First-principles data

* RuSi in Pm-3m, uniaxial tension along [111] superimposed on a constant hydrostatic pressure of 8 GPa, other stress components relaxed, stress and strain relative to the hydrostatic state: r2SCAN (remark: not checked against measurements; in r2SCAN an instability sets in before the peak) ideal tensile strength (first peak of the true stress) 25.5 GPa, engineering tensile strain at the peak stress 22.5 %
* Σ5 (210)[001] symmetric tilt boundary in fcc Cu containing interstitial H, 0 K tensile test normal to the grain boundary with no lateral cell relaxation, one H atom for every 0.14 nm² of boundary, 30-site bicrystal model measuring 3.6 Å in its narrowest direction with a boundary every 12 Å: RPBE (remark: not checked against measurements; usually a few % past an instability) ideal tensile strength (the highest normal stress) 11.3 GPa
* Mo in Im-3m, ordered substitutional alloy with As occupying 1/16 of the Mo sites, Mo15As (Pm-3m), neutral cell, [100] uniaxial tension with lateral and shear stresses relaxed: RPBE (remark: not checked against measurements; earlier instabilities weren't tested) ideal tensile strength (first peak of the true stress) 21.5 GPa, engineering tensile strain at the peak stress 12.5 %, change in the ideal tensile strength from the pure host's -21.4 %
* InP in F-43m, ordered alloy with C on 1 of 8 In sites, neutral In7CP8 cell of symmetry R3m, in tension along [111], other stresses relaxed: RPBE (remark: not checked against measurements; may be of another magnetic state; the cell distorts with no load, and only one orientation of that was followed; earlier instabilities weren't tested) ideal tensile strength (first peak of the true stress) 6.35 GPa, engineering tensile strain at the peak stress 15 %, change in the ideal tensile strength from the pure host's -31.6 %
* Si2N2O in Cmc21, sinoite structure, c < b < a convention, loaded in tension along [010], lateral stresses free to relax: r2SCAN (remark: this method missed its lab check) ideal tensile strength (first peak of the true stress) 53.1 GPa, ratio of the ideal strength to the Young's modulus 0.233
* IrSi in Pnma, MnP-type structure, axes b < a < c, in tension along [010], other stresses relaxed: RPBE (remark: the same calculation in r2SCAN missed its lab check; in r2SCAN an instability sets in before the peak) ideal tensile strength (first peak of the true stress) 20.3 GPa
* MoSi2 in P6222, C40 structure, uniaxial tension along [2-1-10], all other stress components relaxed: r2SCAN (remark: this method missed its lab check; treated as a metal, though r2SCAN gives it a small gap) ideal tensile strength (first peak of the true stress) 32.0 GPa, ratio of the ideal strength to the Young's modulus 0.079
* BP in F-43m, in tension along [100], other stresses relaxed: r2SCAN (remark: this method missed its lab check; in r2SCAN an instability sets in before the peak) ideal tensile strength (first peak of the true stress) 72.5 GPa, ratio of the ideal strength to the Young's modulus 0.215